{"formula": "interstitial H near the interface of SiO2 on Si(110)", "case": "2.2 Å into the Si from interface 1, bonded to 2 Si at charge +1, bonded to 1 Si at charge -1", "xc": "HSE06", "remark": "one site in one model; one charge is only metastable; this method missed its lab check", "transition level above valence band of Si (+1/0) [eV]": 1.25, "transition level below conduction band of Si (+1/0) [eV]": -0.12, "transition level above valence band of amorphous SiO2 (+1/0) [eV]": 4.79, "transition level below conduction band of amorphous SiO2 (+1/0) [eV]": 2.68}